Calculated properties

gaseous VO(OH), name: hydroxooxovanadium
functional: B2GP-PLYP-D3(BJ)//ωB97X-D3(BJ)
remark: not checked against measurements; spin-contaminated; an electronic state is unsure
vertical ionization energy: 9.23 eV

gaseous ZrH(NHMe)3, name: hydridotris(methylamido)zirconium
functional: PBE0-D3(BJ)//ωB97X-D3(BJ)
remark: not checked against measurements
vertical ionization energy: 8.09 eV
adiabatic IP: 7.53 eV

gaseous MoCp2(NH2)2, name: diamidobis(cyclopentadienyl)molybdenum
functional: ωB97M-V//ωB97X-D3(BJ)
remark: not checked against measurements
vertical ionization energy: 6.34 eV
adiabatic ionization energy (rearranged cation): 5.93 eV

gaseous Be(OH)2, name: dihydroxoberyllium
functional: CCSD(T)//ωB97X-D3(BJ)
remark: not checked against measurements
vertical ionization energy: 12.19 eV
adiabatic IP: 11.60 eV

gaseous Zn(OiPr)2, name: diisopropoxozinc
functional: B2GP-PLYP-D3(BJ)//ωB97X-D3(BJ)
remark: not checked against measurements
vertical ionization energy: 9.56 eV
adiabatic IP: 9.12 eV
adiabatic electron affinity EA_ad: 0.39 eV
vertical photodetachment energy of the anion: 1.72 eV

gaseous SeH(NMe2), name: (dimethylamido)hydridoselenium
functional: PBE0-D3(BJ)//ωB97X-D3(BJ)
remark: not checked against measurements
vertical ionization energy: 8.84 eV
adiabatic IP: 7.56 eV
adiabatic electron affinity (optimised anion fragmented but still loosely held together): 0.55 eV
VDE (anion optimizes to a loose complex of fragments): 2.50 eV

gaseous SbO2(OH), name: hydroxodioxoantimony
functional: CCSD(T)//ωB97X-D3(BJ)
remark: not checked against measurements
vertical ionization energy: 11.45 eV
adiabatic IP: 10.94 eV
VEA: 1.51 eV
adiabatic electron affinity EA_ad: 2.84 eV
vertical photodetachment energy of the anion: 3.87 eV

gaseous Al(SH)3, name: tris(sulfanyl)aluminium
functional: B2GP-PLYP-D3(BJ)//ωB97X-D3(BJ)
remark: not checked against measurements
vertical ionization energy: 9.90 eV
adiabatic IP: 9.42 eV
adiabatic electron affinity EA_ad: 0.78 eV
vertical photodetachment energy of the anion: 1.98 eV

gaseous SbF5, name: antimony pentafluoride
functional: PBE0-D3(BJ)//ωB97X-D3(BJ)
remark: not checked against measurements
vertical ionization energy: 14.76 eV
adiabatic IP: 13.75 eV
VEA: 1.80 eV
adiabatic electron affinity EA_ad: 3.25 eV
vertical photodetachment energy of the anion: 4.66 eV

gaseous AlHF, name: fluorohydridoaluminium
functional: CCSD(T)//ωB97X-D3(BJ)
remark: not checked against measurements
vertical ionization energy: 8.48 eV
VEA: 1.07 eV
adiabatic electron affinity EA_ad: 1.34 eV
vertical photodetachment energy of the anion: 1.59 eV

gaseous AlCl3(NHMe2), name: trichloro(dimethylamine)aluminium
functional: ωB97M-V//ωB97X-D3(BJ)
remark: not checked against measurements
vertical ionization energy: 10.82 eV
adiabatic ionisation energy (cation relaxes to weakly associated fragments): 9.64 eV

gaseous WOCl2, name: dichlorooxotungsten
functional: PBE0-D3(BJ)//ωB97X-D3(BJ)
remark: not checked against measurements; a ground state's spin is unsure
vertical ionization energy: 9.02 eV
adiabatic IP: 8.71 eV
VEA: 1.81 eV
adiabatic electron affinity EA_ad: 1.84 eV

gaseous Ga(iPr)2, name: diisopropylgallium
functional: PBE0-D3(BJ)//ωB97X-D3(BJ)
remark: not checked against measurements
vertical ionization energy: 6.55 eV
adiabatic IP: 5.63 eV
VEA: 0.62 eV
adiabatic electron affinity EA_ad: 1.01 eV
vertical photodetachment energy of the anion: 1.25 eV

gaseous WH2F3, name: trifluorodihydridotungsten
functional: PBE0-D3(BJ)//ωB97X-D3(BJ)
remark: not checked against measurements
vertical ionization energy: 8.97 eV
adiabatic IP: 8.58 eV
VEA: 0.85 eV

gaseous SiI4, name: silicon tetraiodide
functional: PBE0-D3(BJ)//ωB97X-D3(BJ)
vertical ionization energy: 9.04 eV

gaseous BMeI, name: iodo(methyl)boron
functional: r2SCAN-D4//ωB97X-D3(BJ)
remark: not checked against measurements
vertical ionization energy: 7.78 eV
VEA: 0.35 eV
adiabatic electron affinity EA_ad: 0.77 eV
vertical photodetachment energy of the anion: 1.51 eV